tetragonal Mn2B (I4/mcm) by r²SCAN → ΔEf -0.3 eV atom⁻¹; vs observed: formation enthalpy = -91.6 kJ/mol (tetragonal, 298 K)
Sc4O3 (Pm-3m) by r²SCAN → ΔEf -2.7 eV atom⁻¹